cleavage of iodine from surface-bound AlClI2, with AlClI and I both staying adsorbed, on Al3Ti(110) terminated by aluminum was studied in optB88-vdW//rev-vdW-DF2 (remark: the same calculation in rev-vdW-DF2 missed its lab check), where its activation barrier from the adsorbed reactant equals 0.06 eV and its energy of the transition state relative to the gas-phase reactant equals -2.23 eV.